DFT results

atomic Cl on the Si-terminated C54-TiSi2(111) surface, axes a < b < c, 1.5 Cl atoms/nm², most stable site | rev-vdW-DF2 (remark: the clean surface is partly reconstructed) | vertical position of Cl above the clean surface's outermost atoms: 1.46 Å | minimum Cl–Si interatomic distance: 2.27 Å | minimum Cl–Ti interatomic distance: 2.69 Å | Bader charge of the chlorine atom: -0.70 e